Within r²SCAN+rVV10, PtO2(O2) in C2/m is found to have a hole mass (along b) of 2.8 m_e and a hole mass (along a) of 2.9 m_e. Within DFT-r2SCAN, SrCrRhP2 in I-4m2 is found to have a formation energy of -1.0 eV per atom. Within DFT-r2SCAN, Ca3Pt8As in R3m is found to have an absorption of a small sphere in water (400 to 700 nm) of 16 μm²/μm³ and an absorption of a small sphere in water (700 to 1350 nm) of 5.4 μm²/μm³. GdPoAt in Pmmn was studied in r²SCAN+rVV10, where its energy above hull equals 5 meV/atom, its density equals 7.73 g/cm³ and its formation energy with spin-orbit coupling equals -1.185 eV/atom.